Computed values

Q: What does LAK give for Pt<sub>3</sub>Al in No. 221 (under biaxial strain of +2% in the (111) plane)?
A: The volume is 15.5 Å³ per atom.

Task: estimate the MS-B86bl result for Cu<sub>2</sub>ScAlO<sub>4</sub> in No. 166 (remark: doubtful: it includes the strain energy of another functional's geometry).
Answer: formation energy -2.05 eV per atom

Task: estimate the LDA result for Ba<sub>3</sub>MoS<sub>6</sub> in No. 12 (remark: doubtful: it includes the strain energy of another functional's geometry).
Answer: formation energy -1.42 eV per atom

Task: estimate the PBEsol result for Pt2GeSi in P4/nmm.
Answer: calculated band gap 0.00 eV

Q: What does PBEsol give for Pd<sub>7</sub>Ni in No. 225 (ferromagnetic (001) sheets with alternating magnetization)?
A: The density is 11.83 g/cm³ and the mean distance to the nearest neighbour is 2.711 Å.

Task: estimate the PET-OMat-S (machine-learned potential) result for Ta<sub>5</sub>Fe<sub>4</sub>Co in No. 123.
Answer: bulk modulus 207 GPa

Task: estimate the LDA+SOC result for Au<sub>2</sub>Se in No. 224.
Answer: electron effective mass 0.36 electron masses

Task: estimate the PET-OMat-S (machine-learned potential) result for Co<sub>4</sub>Pd<sub>4</sub>Pt<sub>5</sub> in No. 87.
Answer: bulk modulus 179 GPa

Task: estimate the r2SCAN result for MgAg<sub>5</sub>Zn<sub>2</sub> in No. 139 (remark: doubtful: the k-mesh, or the interpolation on it, may be too coarse).
Answer: density of states within about 0.2 eV of the Fermi level 0.286 states/eV per atom

Task: estimate the rVV10 result for C<sub>10</sub>H<sub>8</sub>I<sub>2</sub>N<sub>2</sub>Pt in No. 15.
Answer: calculated smallest direct gap 1.492 eV

Task: estimate the PBEsol result for YTiPt<sub>6</sub> in No. 123.
Answer: density of states within about 0.2 eV of the Fermi level 0.482 states/eV per atom

Q: What does LDA give for Pt2AgCuAl6 in P3m1?
A: The density of states within about 0.2 eV of the Fermi level is 0.212 states/eV per atom.

Q: What does PET-OMat-S (machine-learned potential) give for Ta5AgIn4 in P4/mmm?
A: The lowest optical phonon at the zone centre (negative if imaginary) is 33.54 cm⁻¹.

Task: estimate the LDA result for LiNbRhGa in No. 216.
Answer: calculated smallest direct gap 0.985 eV

Q: What does rVV10 give for Hf2ReS3Se3 in Cm, #8 (under biaxial strain of +1% in the (001) plane)?
A: The volume is 22.7 Å³ per atom.

Q: What does r2SCAN give for Sn<sub>4</sub>SSe<sub>2</sub>Te in No. 99 (in the unit cell of Pb<sub>4</sub>SSe<sub>2</sub>Te) (remark: doubtful: a control may not isolate what it is meant to, or may not be quite as described)?
A: The calculated band gap is 0.31 eV.